BEEF-vdW run on Fe15GaAl4 (P4/mmm) finished: mean density of states in a window of roughly ±0.4 eV centred on E_F = 0.628 states/eV per atom, spin polarisation near the Fermi level = -40.33 %, largest local spin magnetic moment μ_spin = 2.369 μ_B
r²SCAN run on Ca3Pt8In (Cm) finished: mean density of states in a window of roughly ±0.4 eV centred on E_F = 0.430 states/eV per atom
HISS run on 1T-PdTe2 finished: mean density of states in a window of roughly ±0.4 eV centred on E_F = 0.349 states/eV per atom
SG4 run on Cu5AuAg2In6Sn2 (Fmm2) (remark: doubtful) finished: mean density of states in a window of roughly ±0.4 eV centred on E_F = 0.318 states/eV per atom
BEEF-vdW run on Ta3Fe (Pm-3n), neutral Ta antisite on the Fe site, 32 atoms per supercell finished: mean density of states in a window of roughly ±0.4 eV centred on E_F = 0.840 states/eV per atom
r²SCAN run on full-Heusler Co2FeSi, substitutional Ni on the Co site, 1-in-16 replacement finished: mean density of states in a window of roughly ±0.4 eV centred on E_F = 0.343 states/eV per atom, spin polarisation near the Fermi level = -15.91 %, total magnetic moment per cell = 45.71 μ_B, largest local spin magnetic moment μ_spin = 3.112 μ_B
AM05 run on AuCu6In (P-6m2), neutral Cu vacancy (site 2 of 2), 24 atoms per supercell finished: mean density of states in a window of roughly ±0.4 eV centred on E_F = 0.283 states/eV per atom
HSE run on AuIn2 (Fm-3m), substitutional W on the Au site, 1-in-8 replacement finished: mean density of states in a window of roughly ±0.4 eV centred on E_F = 0.329 states/eV per atom
LAK run on Sc4HfN4 (I4/m) finished: mean density of states in a window of roughly ±0.4 eV centred on E_F = 0.323 states/eV per atom
r²SCAN+SOC run on La6Rh2CoPt (R3) finished: mean density of states in a window of roughly ±0.4 eV centred on E_F = 0.699 states/eV per atom
HSE run on Zn2AlTe4 (P-42m), substitutional Pb on the Al site, 1-in-4 replacement finished: mean density of states in a window of roughly ±0.4 eV centred on E_F = 0.491 states/eV per atom
r²SCAN+SOC run on Ba3Mg2Zn (P4/mmm), neutral Ba antisite on the Mg site, 24 atoms per supercell finished: mean density of states in a window of roughly ±0.4 eV centred on E_F = 0.908 states/eV per atom